Computed values

Crystal; System; Functional; Remark; Result
a-GaZnO (Ga:Zn = 1:2); "O atom (bonded to 1 Ga and 2 Zn; 3.16 Å from the defect) at interstitial H (charge -1; as a hydroxyl; nearest metals Ga at 2.4 Å, Zn at 2.5 Å, Zn at 2.5 Å, Zn at 2.7 Å and Zn at 2.7 Å)"; LAK on r²SCAN geometries; "such values missed their lab check; a learned potential made the glass; metals trap two of the electrons, and in HSE06 such forms are almost never as stable as charge +1; includes a lasting rearrangement of the glass"; oxygen-17 quadrupolar coupling C_Q 4.59 MHz
Se at the site of a nitrogen dangling bond with two Si neighbours and one Ga neighbour, near a Si3N4–polar Al0.25Ga0.75N interface; 1.4 Å into a-Si3N4 from interface 1, where Si3N4 meets the metal-polar (0001) face of Al0.25Ga0.75N; HSE06; "one site in one model; not checked against measurements"; passivation reaction energy (negative if exothermic) exchanging atoms with trigonal Se and N2 molecules (Fermi level at mid-gap of Al0.25Ga0.75N) -0.36 eV
an extra O atom in amorphous Ti47N33O20; mean over cells, no tunneling; RPBE + harmonic transition-state theory on rescaled r²SCAN geometries and vibrations; "not checked against measurements; the glass itself settled at a site, which makes this unsure; a cell of the glass isn't fully settled; the settled glass's own saddles weren't calculated, which makes the barrier unsure; a most stable site has a host atom moved to another place, and a lower one may have been missed; one hop may have a higher saddle; an unconverged hop may be higher; mostly host atoms move at a saddle, so the prefactor is poor; exchange with the host's own atoms wasn't searched, and may be easier; for H in metallic glasses such barriers are mostly above the measured ones; a learned potential made the glass; may be off by several orders of magnitude"; "log₁₀ D (D in m²/s) at 25 °C -51.7; log₁₀ D (D in m²/s) at 100 °C -42.7; log₁₀ D (D in m²/s) at 400 °C -26.6"
α-cristobalite SiO2(101) with 4.9 single silanols per nm²; "band of the antisymmetric C-H stretch of CH3 bonded to C (2 modes per cell) at the reacting site before the step O-Ru(EtCp)* + N2H4 → O-Ru(NHNH2)* + EtCpH (earlier: Ru(EtCp)(dmpd) binds at O-H and loses dmpd as Hdmpd; dmpd = 2,4-dimethylpentadienyl), 1.6 nm² cell"; PBEsol; another conformer than in r2SCAN+rVV10; bond length averaged over the stretching bonds 1.103 Å